Computed values

With DFT-r2SCAN, we obtain for triclinic calcium nitride (Ca3N2) (P-1, no. 2) a formation energy per atom of -0.90 eV per atom. As measured, Ca3N2 (Ia-3) has a formation enthalpy of -105 kcal/mol (298 K).
With DFT-HSE06, we obtain for orthorhombic Sr3AsN (Pnma, no. 62) a calculated E_g (direct) of 1.55 eV and a calculated band gap with SOC of 1.54 eV.
Calculations on tetragonal copper beryllium gallium selenide (CuBe2GaSe4) (I-42m, no. 121) with DD-r2SCANH with spin-orbit coupling yield a DD-r2SCANH minimum direct gap minus fundamental gap of 0.10 eV.
Calculations on a cubic Ti-Ta-W compound Ti8Ta17W7(110) slab (Fm-3m, no. 225) with DFT-r2SCAN yield a surface energy per unit area of 2.52 J m⁻².
Calculations on Sc4Mg2HfTaAs8 (Cmmm) with DFT-r2SCAN yield a volume per atom of 20.1 Å3/atom.
With DFT-r2SCAN, we obtain for hexagonal ordered Hf0.5Zr0.5N (P63/mmc, no. 194) a bulk modulus B of 269 GPa.
With DFT-r2SCAN, we obtain for orthorhombic CoPO4 (Cmcm, no. 63) a volume per atom of 10.6 Å3/atom.
Calculations on Ba4CaYW4N12 (Cmmm) with DFT-r2SCAN yield a mass per unit volume of 7.85 g/cc, a cohesive energy of 5.80 eV per atom and a total density of states (TDOS) at E_F of 0.088 per eV per atom.